Calculations on one magnesium atom replacing a host atom in the outermost atomic plane of the stepped (211) face of iridium with rev-vdW-DF2 (remark: this method missed its lab check on pure metals) yield a Mg_Ir defect formation energy with chemical potentials from solid Mg and solid Ir of -2.04 eV and an E_seg (vs. equivalent site 4.6 Å deep, negative when this site is preferred) of -1.53 eV.

Calculations on Hf₀.₅Zr₀.₅O₂ in the polar orthorhombic (Pca2₁) phase with anion-site N (3.12%) and compensating vacancies on 1.56% of the O sites ((001) film, 0% biaxial strain, Hf₁₆Zr₁₆O₆₁N₂ SQS cell, single domain, axis 1 = long axis, axis 3 ∥ P (fluorite reference)) with r²SCAN (remark: not checked against measurements) yield an effective piezoelectric coefficient d33,f of a clamped film along the film normal of -2.54 pm/V.

With r2SCAN+rVV10, we obtain for W(CO)6 adsorbed on NH₂/NH-terminated amorphous Si₃N₄ (4.3 NH₂/nm², 4.3 NH/nm²) (in-plane cell area 1.16 nm²) (remark: not checked against measurements; one patch of a glass that a learned potential made; the slab has a lower form) an E_ads of the molecule (negative = bound) of -0.58 eV.

Calculations on an unsupported 12-cation-layer (001) slab cleaved from ferroelectric o-Hf₀.₅Zr₀.₅O₂ (Pca21) (polarization axis c, Hf/Zr/Hf/Zr plane sequence, bare slab, positive and negative faces refer to the as-cut polarization) with r2SCAN+rVV10 (remark: not checked against measurements; the film left that phase as it relaxed, and what it became depends on the search) yield a surface excess energy per unit area relative to the parent crystal, averaged over both sides of 2.102 J/m², an E_rel (reference: bulk monoclinic P21/c) of 328.5 meV per cation and a vacuum level offset ΔE_vac (positive polar face minus negative polar face) of 0.00 eV.

Calculations on chromium at the gallium position in β-Ga₂O₃ (charge 0, spin 3/2, on the Ga site with 6 O at a mean 2.00 Å, about Cs symmetry, nucleus: Ga with 6 O at 1.94 to 2.08 Å, 3.08 Å from the atom with the most spin, mean of 2 alike) with DD-PBE0 on HSE06 geometries yield a ⁶⁹Ga nuclear quadrupole coupling eQV_zz/h of 10.8 MHz and an atomic spin population (Voronoi partitioning) of 0.003 electrons.

Calculations on an In atom (neighbours O at 2.13, 2.16, 2.17 and 2.37 Å; nearest metal Ga at 3.19 Å; 2.07 Å from the defect) with the most spin in its sphere at an O vacancy (charge +1; the missing O was bonded to 1 In and 2 Ga; nearest metals In at 2.1 Å, Ga at 2.1 Å, Ga at 2.8 Å, Ga at 3.2 Å and Ga at 3.3 Å) in amorphous In-Ga-Zn oxide (In:Ga:Zn = 1:3:2) with LAK on r2SCAN geometries (remark: not checked against measurements; a learned potential made the glass; it may ionize in a larger cell; the isotropic part lacks core polarization; this form is never the stable one in HSE06) yield an isotropic hyperfine parameter a for In-115 of 4731 MHz, a ¹¹⁵In hyperfine coupling tensor principal component (smallest in magnitude) of 4675 MHz, a ¹¹⁵In HFCC (intermediate-magnitude principal component) of 4682 MHz and a ¹¹⁵In hyperfine coupling tensor principal component (largest in magnitude) of 4837 MHz.

With LAK ΔSCF on r2SCAN geometries, we obtain for an O atom (neighbours Zn at 1.98 Å (which has 4 O), Zn at 1.99 Å (5 O), In at 2.04 Å (4 O), Zn at 2.18 Å (4 O); 3.21 Å from the defect) at an O vacancy (charge +2; the missing O was bonded to 2 In and 1 Ga; nearest metals Ga at 1.9 Å, In at 2.4 Å, In at 2.6 Å, Ga at 3.5 Å and Ga at 3.5 Å) in amorphous InGaZnO4 (cooled at 270 K/ps) (remark: not checked against measurements; a learned potential made the glass; without the cell's charged background, about 0.2 eV higher per unit of positive charge) an EB(O 1s) − ⟨EB(O 1s, defect-free film)⟩ of 0.07 eV.

Calculations on the removal of one surface atom as MoCl5(g) on Cl-adsorbed Mo(100) (θ = 15.2 Cl/nm², initially adsorbate-free surface) (0.79 nm² slab cell) with r2SCAN+rVV10 (remark: not checked against measurements; a rebuilt layer, which a real surface needn't reach; an upper bound; r2SCAN+rVV10's magnetism here may be an artefact) yield a ΔE_rem (minimum over sites found, any ligands supplied by the surface) of 1.69 eV.